wurtzite BeTe in P63mc was studied in r²SCAN, where its rms displacement along one axis at 298 K (Be) equals 0.099 Å and its rms displacement along one axis at 298 K (Te) equals 0.082 Å.
indium titanate (In$_2$TiO$_5$) in Cmcm (at 300 K) was studied in r²SCAN, where its lattice thermal conductivity within one 100 nm grain (a) equals 3.8 W/(m K), its lattice thermal conductivity within one 100 nm grain (b) equals 2.6 W/(m K) and its lattice thermal conductivity within one 100 nm grain (c) equals 4.0 W/(m K).
AgCd$_2$InS$_4$ in I$\bar{4}$2m was studied in r2SCAN+rVV10, where its mean linear thermal expansion (1300 K) equals 4.0 ppm/K.
Cu2MgSnTe4 in I-42m was studied in r2SCAN+rVV10, where its mean on site force constant (Cu) equals 65 N/m, its mean on site force constant (Mg) equals 80 N/m, its mean on site force constant (Sn) equals 144 N/m and its mean on site force constant (Te) equals 115 N/m.
Within r2SCAN+U, high-pressure vanadyl pyrophosphate (at 600 K) is found to have a frequency below which heat is carried in 100 nm grains (50%) of 81 cm-1 and a frequency below which heat is carried in 100 nm grains (90%) of 618 cm-1.
Within r²SCAN, Ba$_3$HfF$_{10}$ in Cmcm is found to have a highest phonon frequency of 548 cm-1, a highest longitudinal phonon frequency at gamma of 548 cm-1, a mean phonon frequency of 228 cm-1, a Debye temperature of the mean phonon frequency of 438 K, a widest phonon gap of 19 cm-1 and a zero point energy of 42.4 meV/atom.
Within r2SCAN+U and HSE06, FeCr$_2$TiO$_6$ in P1 is found to have a highest polar longitudinal frequency of 754 cm-1.
Within HSE06+SOC, electrons in Ca3Zr2O7 in Cmcm is found to have a Seebeck coefficient at 600 K (doping 1e+18 per cm³) of -573 μV/K, a Seebeck coefficient at 600 K (doping 1e+19 per cm³) of -375 μV/K, a Seebeck coefficient at 600 K (doping 1e+20 per cm³) of -186 μV/K and a Seebeck coefficient at 600 K (doping 1e+21 per cm³) of -58 μV/K.